[r²SCAN] WCrB (space group Pnma): ε″ (interband, 3 eV) = 18, ε″ (interband, 5 eV) = 14
[r²SCAN] YPd₃Ga₂ (space group P6/mmm): ε″ (interband, 0.5 eV) = 34, ε″ (interband, 0.75 eV) = 30, ε″ (interband, 1 eV) = 29, ε″ (interband, 1.25 eV) = 23, ε″ (interband, 1.5 eV) = 16, ε″ (interband, 2 eV) = 11
[r²SCAN] MgAu4 (space group I4/m): ε″ (interband, 3 eV) = 7.0, ε″ (interband, 5 eV) = 4.1
[r²SCAN] MgPd₁₅Sb₄ (space group P4/mmm): ε″ (interband, 3 eV) = 12, ε″ (interband, 5 eV) = 6.4
[r²SCAN] LaGa3Ge (space group Cmcm): ε″ (interband, 0.5 eV) = 50, ε″ (interband, 0.75 eV) = 53, ε″ (interband, 1 eV) = 40, ε″ (interband, 1.25 eV) = 35, ε″ (interband, 1.5 eV) = 30, ε″ (interband, 2 eV) = 31
[r²SCAN] Y₂RuIr (space group Fm3̄m): ε″ (interband, 0.5 eV) = 28, ε″ (interband, 0.75 eV) = 16, ε″ (interband, 1 eV) = 24, ε″ (interband, 1.25 eV) = 23, ε″ (interband, 1.5 eV) = 16, ε″ (interband, 2 eV) = 7.6
[r²SCAN] Y₃Au₂Zn₂Si₄ (space group Immm): ε″ (interband, 3 eV) = 15, ε″ (interband, 5 eV) = 10
[r²SCAN] ordered V₃Ge₀.₅Si₀.₅ (space group Pm3̄): ε″ (interband, 3 eV) = 21, ε″ (interband, 5 eV) = 8.0
[r²SCAN] SrLa4Ag5 (space group P4/mmm): ε″ (interband, 0.5 eV) = 60, ε″ (interband, 0.75 eV) = 37, ε″ (interband, 1 eV) = 23, ε″ (interband, 1.25 eV) = 17, ε″ (interband, 1.5 eV) = 13, ε″ (interband, 2 eV) = 11
[r²SCAN] Y₃Pd₁₂Sn (space group P4/mmm): ε″ (interband, 3 eV) = 18, ε″ (interband, 5 eV) = 9.5
[r²SCAN] W₂RhIr₂B₅ (space group Imm2): ε″ (interband, 0.5 eV) = 42, ε″ (interband, 0.75 eV) = 46, ε″ (interband, 1 eV) = 38, ε″ (interband, 1.25 eV) = 32, ε″ (interband, 1.5 eV) = 30, ε″ (interband, 2 eV) = 22
[r²SCAN] Zr₄AlSnC₂ (space group P6̄m2): ε″ (interband, 3 eV) = 14, ε″ (interband, 5 eV) = 11